We ran r2SCAN meta-GGA on an O atom (neighbours Ga at 1.78 Å (which has 3 O), Ga at 1.92 Å (5 O), Ga at 1.94 Å (5 O); 3.02 Å from the defect) at an O vacancy with one H 2.1 Å away (charge 0; as H on metal; the missing O was bonded to 3 Ga; the metals nearest to the vacant site are Ga at 1.1 Å, Ga at 1.8 Å, Ga at 3.0 Å, Ga at 3.5 Å and Ga at 3.7 Å) in amorphous form of Ga2O3 (remark: not checked against measurements; a learned potential made the glass; this form is never the stable one in HSE06) and found that its Fermi contact coupling A_iso of ¹⁷O is -46.1 MHz, its oxygen-17 principal hyperfine parameter A of smallest magnitude is -31.6 MHz, its ¹⁷O hyperfine tensor eigenvalue of second-largest magnitude is -32.0 MHz and its largest-magnitude principal component of the oxygen-17 hyperfine interaction is -74.7 MHz.